| Crystal | Symmetry | Case | Functional | Remark | Result |
|---|---|---|---|---|---|
| Zr3Ti3NiSb2 | P31m | neutral Ni-on-Sb antisite, 27-atom cell | HSEsol | - | N(E) within ~0.4 eV of EF 0.689 states/eV per atom |
| ordered Zr0.5Ti1.5VSi3 | Pm, No. 6 | neutral silicon-on-titanium antisite (Si_Ti) (next to 8 Si and 4 Ti), cell size N_atoms = 24 | r2SCAN meta-GGA | - | N(E) within ~0.4 eV of EF 0.611 states/eV per atom |
| CuMnSnSe4 | Imma | neutral Cu vacancy, 28-atom cell | GAM | - | N(E) within ~0.4 eV of EF 0.320 states/eV per atom; spin polarization near EF 36.74 %; total spin moment ms of the cell 13.79 Bohr magnetons; maximum local spin moment 3.759 Bohr magnetons |
| ordered Cd0.25Hg0.25Zn0.5S | I-4, No. 82 | - | vdW-DF-cx | - | mean atomic volume 22.7 Å3/atom |
| LaRhAsF | P4/nmm | (100) surface, 12.0 Å film | r2SCAN meta-GGA | - | average nearest-neighbor distance ⟨dNN⟩ 2.464 Å; slab thickness d between the centres of the outermost atoms 11.58 Å; shortest nearest-neighbor distance 2.323 Å |
| RbBiF6 | R-3 | (11-20) surface, 15.7 Å film | HSE06 hybrid DFT | doubtful: it includes the strain energy of another functional's geometry | E_surf 0.06 J m⁻² |
| Tl5F3Br2 | C2/m, No. 12 | sulfur substitutional on bromine (S_Br), x_S = 16.7% | DFT-LDA | doubtful: the moment doesn't fit the electron count, so bands are partly filled on this k-mesh | calculated largest gap near EF 1.191 eV; calculated ε(lowest unoccupied) − ε(highest occupied) 0.000 eV |
| V3MoRu12 | Imm2, No. 44 | - | DFT (PBEsol) | - | mean atomic volume 13.4 Å3/atom |
| CoPt5(1 0 1) | P4/mmm, No. 123 | 10.6 Å thick | DFT-LDA | - | calculated VBM–CBM gap 0.00 eV |
| W2B | I4/mcm | Ir substituting for W, 1 in 16 | r2SCAN meta-GGA | - | N(E) within ~0.4 eV of EF 0.461 states/eV per atom |
| Pd2AgCuIn | R3m | neutral Ag vacancy, 35-atom cell | r2SCAN+D3(BJ) | - | N(E) within ~0.4 eV of EF 0.487 states/eV per atom |
| SrNi2As2O8 | R-3, No. 148 | - | PBEsol+DMFT | - | highest long-lived on-site d-electron moment in the paramagnetic (PM) phase 1.867 Bohr magnetons; maximum instantaneous local moment of a d shell 1.903 Bohr magnetons |
| GeSi5 | P2/c | - | HSE06 hybrid DFT | - | calculated largest gap near EF 1.075 eV; calculated ε(lowest unoccupied) − ε(highest occupied) 1.075 eV |
| Sr4Al2InPbBi8 | Pmm2 | - | DFT-LDA | - | N(E) within ~0.4 eV of EF 0.470 states/eV per atom |
| Pd2In | C2/m, No. 12 | - | DFT (PBEsol) | without LO-TO splitting | top zone-centre optical mode 202 cm^-1 |
| Nb2CrMn(1 1 0) | Fm-3m, No. 225 | 6.5 Å thick | r2SCAN meta-GGA | - | E_surf 2.20 J m⁻² |
| Y2Rh3Ge | R-3m | - | WC | - | N(E) within ~0.4 eV of EF 0.531 states/eV per atom |
| ordered Mg0.5Zn0.5SnAs2 | I-4, No. 82 | gallium substitutional on magnesium (Ga_Mg), 1 out of 5 | HSE06 hybrid DFT | - | substitution energy E_sub 0.96 eV |
| PdZn3(1 1 1) | Pm-3m, No. 221 | 4.4 Å thick | r2SCAN+rVV10 | - | vacuum work function 4.54 eV |
| LiZnCl3 | - | neutral chlorine vacancy defect (Vac_Cl) (2-fold site) in a sheet, cell size N_atoms = 40 | DFT (PBEsol) | - | total spin moment ms of the cell 1 Bohr magnetons; maximum local spin moment 0.103 Bohr magnetons |
| Pt3AgZn2 | P4/mmm, No. 123 | neutral silver-on-platinum antisite (Ag_Pt) (next to 4 Pt and 8 Zn), cell size N_atoms = 24 | AM05 | - | N(E) within ~0.4 eV of EF 0.282 states/eV per atom |
| Chevrel-phase Mo3Te4 | - | bismuth substitutional on molybdenum (Bi_Mo), 1 out of 12 | r2SCAN meta-GGA | - | lattice parameter c 11.95 Å; average distance from the impurity site to the 9 nearest atoms 3.144 Å; change in cell volume per atom 3.890 % |
| Ba4Fe3PbO12 | Im-3m, No. 229 | lanthanum substitutional on barium (La_Ba), 1 out of 8 | r2SCAN meta-GGA | - | unit-cell parameter a 8.045 Å; average distance from the impurity site to the 12 nearest atoms 2.744 Å; change in cell volume per atom -0.369 % |
| AlPS4 | C2/m, No. 12 | 2D sheet, 3-layer | BLYP+D3 | - | ionisation energy 5.58 eV |